At the r²SCAN+rVV10, harmonic level, Bi4Cu4O4S5 (I4/mmm) shows a lowest optical phonon at Γ (negative if imaginary) by r2SCAN of 10 cm⁻¹, a highest phonon at Γ without the LO shift by r2SCAN of 538 cm⁻¹, a lowest phonon among the waves that double the cell (negative if imaginary) by r2SCAN of 4 cm⁻¹ and a top of the phonon spectrum by r2SCAN of 538 cm⁻¹.

According to GGA-PBEsol, Ta₃AlN₄ (P6₃/mmc, #194) has a volume of 10.0 Å³ per atom.

At the r²SCAN level, Os₂RuRe (Cmcm, #63) shows a volume of 14.0 Å³ per atom.

At the r²SCAN level, the (10-14) surface of Sc2GeSe (R-3m) (remark: on (10−14), next to Ge and Sc) shows a barrier to splitting gaseous H2 in r2SCAN of 0.64 eV, a barrier to splitting adsorbed H2 in r2SCAN of 0.82 eV, a transition-state energy for splitting H2 in r2SCAN of 0.64 eV and an energy of H2's fragments side by side in r2SCAN of 0.62 eV.

According to r²SCAN+rVV10, the (010) facet of GaHgS₂Cl (Pmn2₁, #31) has a semilocal ionisation energy of 7.17 eV and a semilocal electron affinity of 5.55 eV.

At the r²SCAN level, the (041) facet of FeLiO₂ (Pnma, #62) shows a surface energy of 1.14 J/m².

According to r²SCAN+U, SnCr₇Al₇TlSb₈O₄₈ (C2, #5) has a shear modulus of 106 GPa and a Young's modulus of 276 GPa.

According to r²SCAN+rVV10, Bi₄Li₅S₉ (I4/mmm, #139) has an energy of formation of -0.84 eV per atom.

According to r²SCAN, Fe3Ni4Sb4 (P-43m) has a shear modulus of 45 GPa and a Young's modulus of 119 GPa.

According to r²SCAN+U, Mo₂CuO₇ (P1̄, #2) has a bulk modulus of 59 GPa.

At the r²SCAN+rVV10 level, the (100) facet of AlGa₆As₄Te₄ (F4̄3m, #216) shows a surface energy of 0.58 J/m².

According to HSE, ordered LiHg₀.₅Zn₀.₅GaS₃ (C2, #5) has a calculated band gap of 2.91 eV.